Simulation summary

Formula, System, Functional, Remark, VBM exchange splitting ΔEex (minority − majority) [eV]
InGaZnO4 (R3m) with Tl on 25% of the Zn sites (3.1×10²¹ cm⁻³), "crystal with Ga and Zn in separate layers, periodic array of neutral dopants, at the undoped r2SCAN lattice, no spin-orbit coupling", HSE06 on r²SCAN geometries, "not checked against measurements; unreliable, as the coarse k-mesh may polarize the carriers falsely; its carriers are neither clearly free nor bound", 0.123